First-principles data

We ran r2SCAN meta-GGA on La2PdAgAs2O2 (P-4m2) and found that its ΔE_f is -1.92 eV/atom.

We ran r2SCAN meta-GGA on Ti2NiIr (Fmmm) and found that its ΔE_f is -0.66 eV/atom.

When RbLiHfS3 (Cmcm) is calculated with r2SCAN meta-GGA, the ΔE_f is -1.73 eV/atom.

We ran r²SCAN+rVV10 on C12H13NO6 (P-1) and found that its ΔE_f is -0.47 eV/atom.

We ran r2SCAN meta-GGA on Ac3AgHg2 (Cmmm) and found that its ΔE_f is -0.47 eV/atom.

We ran r²SCAN+U on Na5Ca2Fe3(PO4)6 (P1) and found that its ΔE_f is -2.56 eV/atom.

When Rb2KCoF6 (C2/m) is calculated with r²SCAN+U, the ΔE_f is -2.75 eV/atom.

We ran r²SCAN+rVV10 on RbInCl2F2 (P4/mmm) and found that its ΔE_f is -2.38 eV/atom.

When BaGeMoO5 (C2/c) is calculated with r²SCAN+U, the ΔE_f is -2.38 eV/atom.

When C12H16Cu3N16O2 (C2/m) is calculated with r²SCAN+rVV10, the ΔE_f is 0.00 eV/atom.

We ran r2SCAN meta-GGA on Ni9Ge2S2 (I-4m2) and found that its ΔE_f is -0.30 eV/atom.

We ran r²SCAN+rVV10 on C10H12O3 (P-1) and found that its ΔE_f is -0.31 eV/atom.